| Formula | System | Theory | Remark | Result |
|---|---|---|---|---|
| amorphous In-Ga-Zn oxide (In:Ga:Zn = 5:1:6) | Ga atom (neighbours O at 1.85, 1.87 and 1.90 Å; nearest metal Zn at 2.78 Å; 1.83 Å from the defect) with the most spin in its sphere at an O vacancy holding one H (charge 0; as H on metal; the missing O was bonded to 1 In, 1 Ga and 1 Zn; nearest metals Zn at 1.7 Å, Ga at 1.8 Å, In at 2.3 Å, Zn at 3.4 Å and Zn at 3.5 Å) | r2SCAN meta-GGA | a learned potential made the glass; it may ionize in a larger cell; this form is never the stable one in HSE06 | net s spin on the atom (in its PAW sphere) 0.090 electrons; net p spin on the atom (in its PAW sphere) 0.103 electrons; net d spin on the atom (in its PAW sphere) 0.008 electrons |
| amorphous InGaZnO4 | O atom (neighbours Ga at 1.89 Å (which has 4 O), Zn at 1.93 Å (4 O), In at 2.02 Å (4 O); 3.0 Å from the defect) at an O vacancy with one H 4.1 Å away (charge 0; as H on metal; the missing O was bonded to 2 In, 1 Ga and 1 Zn; the metals nearest to the vacant site are In at 1.9 Å, In at 2.1 Å, Zn at 2.2 Å, Ga at 3.3 Å and Ga at 3.4 Å) | LAK on r2SCAN geometries | a learned potential made the glass; it may ionize in a larger cell; this form is never the stable one in HSE06 | net s spin on the atom (in its PAW sphere) 0.004 electrons; net p spin on the atom (in its PAW sphere) 0.056 electrons |
| a-GaZnO (Ga:Zn = 1:5) | O atom (neighbours Zn at 1.94 Å (which has 4 O), Zn at 1.96 Å (3 O), Zn at 1.99 Å (4 O), Zn at 1.99 Å (4 O); 2.91 Å from the defect) at an O vacancy holding one H (charge 0; as H on metal; the missing O was bonded to 4 Zn; nearest metals Zn at 2.0 Å, Zn at 2.0 Å, Zn at 2.1 Å, Zn at 2.3 Å and Zn at 3.5 Å) | LAK on r2SCAN geometries | a learned potential made the glass; it may ionize in a larger cell; this form is never the stable one in HSE06 | net s spin on the atom (in its PAW sphere) 0.006 electrons; net p spin on the atom (in its PAW sphere) 0.034 electrons |
| amorphous oxide with a metal composition of In:Ga:Zn = 2:1:1 | O atom (neighbours Ga at 1.83 Å (which has 3 O), Zn at 1.99 Å (4 O), In at 2.18 Å (6 O); 3.35 Å from the defect) at an O vacancy with one H 3.2 Å away (charge 0; as H on metal; the missing O was bonded to 2 Ga and 1 Zn; the metals nearest to the vacant site are Ga at 1.8 Å, In at 1.9 Å, Zn at 1.9 Å, Ga at 3.2 Å and Ga at 3.3 Å) | r2SCAN meta-GGA | a learned potential made the glass; this form is never the stable one in HSE06 | net s spin on the atom (in its PAW sphere) 0.005 electrons; net p spin on the atom (in its PAW sphere) 0.062 electrons |
| amorphous oxide with a metal composition of In:Ga:Zn = 1:2:1 | O atom (neighbours Ga at 1.92 Å (which has 4 O), In at 2.14 Å (4 O), In at 2.17 Å (6 O); 1.97 Å from the defect) at an O vacancy with one H 3.7 Å away (charge 0; as H on metal; the missing O was bonded to 1 In and 2 Ga; the metals nearest to the vacant site are In at 1.7 Å, Ga at 1.8 Å, In at 2.7 Å, Ga at 2.8 Å and Ga at 3.2 Å) | r2SCAN meta-GGA | a learned potential made the glass; it may ionize in a larger cell; this form is never the stable one in HSE06 | net s spin on the atom (in its PAW sphere) 0.007 electrons; net p spin on the atom (in its PAW sphere) 0.080 electrons |
| amorphous Ga2O3 | Ga atom (neighbours O at 1.82, 1.84, 1.87 and 1.87 Å; nearest metal Ga at 3.09 Å; 4.13 Å from the defect) at an O vacancy holding one H (charge 0; as H on metal; the missing O was bonded to 3 Ga; nearest metals Ga at 1.7 Å, Ga at 2.5 Å, Ga at 2.7 Å, Ga at 3.2 Å and Ga at 3.7 Å) | LAK on r2SCAN geometries | a learned potential made the glass; this form is never the stable one in HSE06 | net s spin on the atom (in its PAW sphere) 0.004 electrons; net p spin on the atom (in its PAW sphere) 0.003 electrons; net d spin on the atom (in its PAW sphere) 0.001 electrons |